oxygen interstitial (O_i) in amorphous InGaZnO4 (charge 0, as a peroxide ion, with O bonded to Ga at 1.88 Å, Zn at 2.07 Å, and O bonded to Zn at 2.00 Å, Zn at 2.22 Å) was studied in r2SCAN (remark: a learned potential made the glass), where its r(O–O) equals 1.506 angstrom, its wavenumber of the highest harmonic normal mode of the defect in a frozen host equals 842 cm-1 and its average Bader charge of those O atoms equals -0.71 e.